When the nitrogen self-interstitial paired with manganese at the gallium position in wurtzite gallium mononitride (charge +1, spin 2, about Cs symmetry, nucleus: Ga with 4 N at 1.93 to 1.96 Å, 3.22 Å from the atom with the most spin, mean of 2 alike) is calculated with hybrid DFT (HSE06) (remark: a state with opposed spins is lower; not HSE06's ground state), the quadrupole coupling eQVzz/h of ⁶⁹Ga is -6.42 MHz, the field-gradient asymmetry η is 0.31, the net spin on the atom (in its Voronoi cell) is 0.009 electrons, the net s spin on the atom (in its PAW sphere) is 0.004 electrons, the net p spin on the atom (in its PAW sphere) is 0.006 electrons and the net d spin on the atom (in its PAW sphere) is 0.002 electrons.